{"compound": "SmBi3O6", "space_group": "P2_1/c", "method": "the study of doping limits (r2SCAN, against HSE06's band edges)", "p-type Fermi level limit above Ev [eV]": 1.18, "n-type pinning energy below the CBM [eV]": 1.18}
{"compound": "Sc2Si2O7", "space_group": "P-1", "method": "DFT (r2SCAN)", "bulk elastic modulus [GPa]": 95}